Computed values

At the DFT (r2SCAN) level, HfSnS2Te2 in Imma shows a unit cell dimension a of 7.852 angstrom, a unit cell dimension b of 8.078 angstrom, a unit cell dimension c of 10.63 angstrom, a crystal density of 6.073 g/cm^3, a mean NN distance of 2.667 angstrom and a shortest center-to-vertex distance in the Te coordination polyhedron of 2.907 angstrom.

According to DFT (r2SCAN), Mg<sub>2</sub>ZnSb<sub>2</sub> in Ibam has a unit cell dimension a of 6.832 angstrom, a unit cell dimension b of 11.86 angstrom, a unit cell dimension c of 5.906 angstrom, a crystal density of 4.964 g/cm^3 and a mean NN distance of 2.796 angstrom.